Computed values

## slab model of the tetragonal Hf0.5Zr0.5O2 (100) surface (P42/nmc, free-standing, 8 cation layers), indexed on a 3.6 × 3.6 × 5.2 Å cell, Hf and Zr in alternate planes, at +1.5% biaxial strain, bare
r2SCAN+rVV10 results
remark: not checked against measurements; the film left that phase as it relaxed, and what it became depends on the search
out-of-plane distance between metal-ion layers 1 and 2, numbered from each free surface and averaged over the two: 1.115 angstrom
out-of-plane distance between metal-ion layers 2 and 3, numbered from each free surface and averaged over the two: 2.485 angstrom
out-of-plane distance between metal-ion layers 3 and 4, numbered from each free surface and averaged over the two: 1.265 angstrom
out-of-plane distance between metal-ion layers 4 and 5, numbered from each free surface and averaged over the two: 2.381 angstrom

## vacuum-separated ZrO2 (100) slab containing 6 cation planes and constructed from the non-centrosymmetric orthorhombic structure (space group Pca2_1), polar axis c, with 2 H2O taken up on each face per 26 Å² cell
r2SCAN+rVV10 results
remark: not checked against measurements
out-of-plane distance between metal-ion layers 1 and 2, numbered from each free surface and averaged over the two: 2.659 angstrom
out-of-plane distance between metal-ion layers 2 and 3, numbered from each free surface and averaged over the two: 2.639 angstrom
out-of-plane distance between metal-ion layers 3 and 4, numbered from each free surface and averaged over the two: 2.639 angstrom

## slab model of the monoclinic HfO2 (110) surface (P21/c, free-standing, 16 cation layers), bare
r2SCAN+rVV10 results
remark: not checked against measurements
out-of-plane distance between metal-ion layers 1 and 2, numbered from each free surface and averaged over the two: 1.259 angstrom
out-of-plane distance between metal-ion layers 2 and 3, numbered from each free surface and averaged over the two: 2.249 angstrom
out-of-plane distance between metal-ion layers 3 and 4, numbered from each free surface and averaged over the two: 1.440 angstrom
out-of-plane distance between metal-ion layers 4 and 5, numbered from each free surface and averaged over the two: 2.132 angstrom
out-of-plane distance between metal-ion layers 5 and 6, numbered from each free surface and averaged over the two: 1.491 angstrom
out-of-plane distance between metal-ion layers 6 and 7, numbered from each free surface and averaged over the two: 2.108 angstrom